Simulation summary

- amorphous SiO2 film surface with an areal OH density of 4.1/nm², reaction O-H* + Hf(OiPr)4 → O-Hf(OiPr)3* + iPrOH (Hf(OiPr)4 = tetraisopropoxohafnium) at a full inhibitor layer of bis(dimethylamino)dimethylsilane (bound by SiMe2(NMe2)2 + H* → SiC4H12N* + C2H7N; 2.1 per nm²), less one molecule per cell,, 1.45 nm² surface unit cell, gas-phase pressure of 10 Pa: transition-state theory on r2SCAN+rVV10 (remark: not checked against measurements; one patch of a glass that a learned potential made; the reference layer relaxed to a lower form; the separated products may be too high; the slab has a lower form; with estimated vibrations) Arrhenius activation energy of desorption of the gaseous product (250 °C) 0.87 eV, log10 of the prefactor of desorption of the gaseous product in s⁻¹ (250 °C) 17.6, log10 of the rate constant of desorption of the gaseous product in s⁻¹ (250 °C) 9.2
- amorphous Ta2O5 film surface with an areal OH density of 4.7/nm², reaction [C4H12NSi]* + Ru(tmm)(CO)3 → [C4H12NSi]Ru(tmm)(CO)2* + CO (Ru(tmm)(CO)3 = tricarbonyl(trimethylenemethane)ruthenium) at a full inhibitor layer of bis(dimethylamino)dimethylsilane (bound by SiMe2(NMe2)2 + H* → SiC4H12N* + C2H7N; 3.1 per nm²), 1.27 nm² surface unit cell, gas-phase pressure of 10 Pa: transition-state theory on optB88-vdW//r2SCAN+rVV10 (remark: not checked against measurements; one patch of a glass that a learned potential made; the slab has a lower form; with estimated vibrations) Arrhenius activation energy of desorption of the gaseous product (250 °C) 0.28 eV, log10 of the rate constant of desorption of the gaseous product in s⁻¹ (250 °C) 11.4
- amorphous Al2O3 film surface with an areal OH density of 7.2/nm², reaction C2H5S* + H* → EtSH at a full inhibitor layer of ethanethiol (bound by EtSH + OH* → C2H5S* + H2O; 4.5 per nm²), slab cell with a surface area of 1.11 nm²: transition-state theory on HSE06-D3(BJ)//r2SCAN+rVV10 (remark: r2SCAN+rVV10 missed its lab check on layers' densities and losses; one patch of a glass that a learned potential made; the slab has a lower form; with estimated vibrations) Arrhenius activation energy of desorption of the gaseous product (250 °C) 1.04 eV, log10 of the rate constant of desorption of the gaseous product in s⁻¹ (250 °C) 7.3
- amorphous Si3N4 with surface densities of 4.3 NH2 and 4.3 NH per nm², reaction Mo(MeCp)(CO)2(NO) → Mo(MeCp)(CO)(NO)* + CO (Mo(MeCp)(CO)2(NO) = dicarbonyl(methylcyclopentadienyl)(nitrosyl)molybdenum), 1.16 nm² surface unit cell, gas-phase pressure of 10 Pa: transition-state theory on r2SCAN+rVV10 (remark: not checked against measurements; its edge-sharing tetrahedra may be unusually reactive; one patch of a glass that a learned potential made; the slab has a lower form) Arrhenius activation energy of desorption of the gaseous product (250 °C) 0.11 eV, log10 of the prefactor of desorption of the gaseous product in s⁻¹ (250 °C) 13.8, log10 of the rate constant of desorption of the gaseous product in s⁻¹ (250 °C) 12.8